DFT results

CrMnSe2 (space group P-3m1), at 2.5 gigapascals; GGA-PBE (remark: not the ground state); cell parameter a: 3.757 Å; c: 5.821 Å; density: 6.183 g/cc; average nearest-neighbor distance ⟨d_NN⟩: 2.598 Å; smallest first-neighbour distance of chromium: 2.583 Å; distance from Cr to its farthest first-shell neighbor: 2.910 Å
Ba2S3 (space group I41md), under uniaxial strain of +4.5% in the [001] direction, other dimensions fixed; GLLB-SC; calculated bandgap: 3.2 eV
Pd4BC (space group I422); GGA-PBEsol; E_f: 0.4 eV per atom
LiMg2Pt (space group Fm-3m), -1% biaxial strain parallel to (001); PET-OMAD-S (machine-learned potential); E_strained − E_unstrained: 0.798 meV atom⁻¹; mean in-plane stress σ_∥ (positive = tensile): -0.785 GPa
Cs2PdBr4 (space group P4/mmm); GGA-PBE (remark: doubtful); hole effective mass m_h* harmonically averaged over directions: 4.815 m0
ScTaO4 (space group Cmmm); MACE-MPA-0 (machine-learned potential); G_H: 89.82 GPa; Hill Young's modulus E_H: 232.3 GPa; isotropic Poisson ratio (VRH): 0.293; polycrystalline longitudinal sound velocity: 6.824 km s⁻¹; transverse wave speed c_T in a polycrystalline solid: 3.691 km s⁻¹; Debye temperature Θ_D from the average sound velocity: 533.2 K
HfPtSSe3 (space group P3m1), +1.5% [11-20]/[0001] shear strain; DFT-LDA; density of states N(E) averaged over approximately E_F ± 0.2 eV: 0.138 states/eV per atom
IrPdNi2Ge4 (space group Pm); rSCAN (remark: doubtful: the average over energy may be far from the value at the Fermi level itself, and can even change the other way); density of states N(E) averaged over approximately E_F ± 0.2 eV: 0.299 states/eV per atom
trigonal Te; r2SCAN+rVV10; calculated E_g (direct): 0.297 eV; vs measured: band gap 0.33 eV (298 K)
AlGaN2 (space group R-3m); r²SCAN; E_f: -0.8 eV per atom
Fe6Co2PtNi3 (space group Pm), +2.4% biaxial strain in the (001) plane; EAM (force field); cell volume per atom: 11 Å^3/atom
PtFe (space group R-3m), -1% biaxial strain parallel to (0001); MACE-MPA-0 (machine-learned potential) (remark: not the ground state); E_strained − E_unstrained: 2.846 meV atom⁻¹; mean in-plane stress σ_∥ (positive = tensile): -3.305 GPa
Ruddlesden-Popper Ba2SnO4 (space group I4/mmm), -1.5% biaxial strain in the (110) plane; DFT-LDA; calculated E_g (direct): 3.205 eV
LaV4Ag3O12 (space group C2/m); PBE+U; maximum site-projected spin moment: 1.000 μB
anhydrite (CaSO4), -0.8% [100] uniaxial strain; r²SCAN (remark: doubtful); hole effective mass m_h* harmonically averaged over directions: 3.423 m0
ErTa (space group P-6m2); PET-OMat-S (machine-learned potential); E_f: 0.4 eV per atom